First-principles data

## glassy InGaZnO<sub>4</sub>, O atom (bonded to 1 In, 1 Ga and 1 Zn; to 2 In, 1 Ga and 1 Zn without the defect; 3.79 Å from the defect) at interstitial H (charge +1; as a hydroxyl; nearest metals Zn at 2.5 Å, Ga at 2.5 Å, In at 2.6 Å, Zn at 2.6 Å and In at 2.9 Å)
HSE06 on r2SCAN geometries results
remark: such values missed their lab check; a learned potential made the glass; includes a lasting rearrangement of the glass
quadrupole coupling C_Q of ¹⁷O: -2.64 MHz